Simulation summary

Q: What does r2SCAN meta-GGA give for H in an interstitial position complexed with a B monovacancy in cubic BAs (charge 0, C3v symmetry)?
A: The bond length H-As (at the defect, 64-site cell, one k-point) is 1.508 Å and the net spin moment is 2 μB.